Computed values

Q: What does r²SCAN give for La₂ScNi₂ (space group #148)?
A: The calculated density is 6.31 g/cm^3, the atomization energy per atom is 4.50 eV/atom and the density of states at the Fermi level is 0.905 per eV per atom.